{"formula": "tetragonal RuPt2Zn", "sg": "I-4m2", "xc": "HSE06", "density of states within about 0.2 eV of the Fermi level [states/eV per atom]": 0.418, "mean Fermi velocity [10⁵ m/s]": 3.217}